Calculated properties

formula, symmetry, system, theory, remark, result
Y2CrO6, C2/c, electrons, HSE06 + SOC, -, Seebeck coefficient at 600 K (doping 1e+18 per cm³) -797 μV/K; Seebeck coefficient at 600 K (doping 1e+19 per cm³) -599 μV/K; Seebeck coefficient at 600 K (doping 1e+20 per cm³) -402 μV/K; Seebeck coefficient at 600 K (doping 1e+21 per cm³) -212 μV/K
orthorhombic BaSrMgAs2, No. 36, holes, r2SCAN + SOC, -, Seebeck coefficient at 600 K (doping 1e+18 per cm³) 585 μV/K; Seebeck coefficient at 600 K (doping 1e+19 per cm³) 390 μV/K; Seebeck coefficient at 600 K (doping 1e+20 per cm³) 213 μV/K; Seebeck coefficient at 600 K (doping 1e+21 per cm³) 79 μV/K
tetragonal Ag2AlBO4, No. 82, calculated at 300 K, r2SCAN, -, lattice thermal conductivity 2.8 W/(m K); isotopically pure lattice thermal conductivity 2.8 W/(m K); lattice thermal conductivity in 100 nm grains 2.4 W/(m K); lattice thermal diffusivity 1.0 mm²/s; isochoric heat capacity 2.65 MJ/(m³ K); heat capacity weighted anharmonic linewidth percent of frequency 3.4
Ba2CuOsO6, I4/mmm, -, r2SCAN, "may be too low, without LO-TO splitting", highest phonon frequency 680 cm-1